Calculated properties

| compound | system | theory | remark | result |
|---|---|---|---|---|
| Mg-substituted perovskite CaTiO3 (1 Mg on Ca sites per 8 formula units) | stress-free, space group Pm, pseudocubic axes a ≤ b ≤ c | DFT (LDA) | not checked against measurements | a-axis lattice constant 3.751 Å; unit cell parameter b 3.751 Å; cell parameter along the c axis 3.756 Å; formula-unit volume 52.85 Å³; mean interoctahedral B–X–B bond angle 150.9 deg; max. cell-angle deviation from 90° 1.3 deg |
| (Zn, Zr)-codoped w-AlN with Zn on 16.7% and Zr on 16.7% of cation sites | (0001) film at 0% biaxial strain, one quasi-random Al32Zn8Zr8N48 cell | r2SCAN+rVV10 | not checked against measurements | a-axis lattice constant 3.221 Å; unit-cell edge c 5.060 Å |